First-principles data

crystal  space group  method  result
Li3FeNbO5  P1  r2SCAN+U  net magnetic moment μ 0.0 μB/atom
Ti2AlB2  P-6m2  DFT (r2SCAN)  density 3.99 g/cm3; decomposition energy ΔEd (compound minus competing phases) 17 meV/atom; cohesive energy 5.90 eV/atom; Fermi-level density of states 0.30 per eV per atom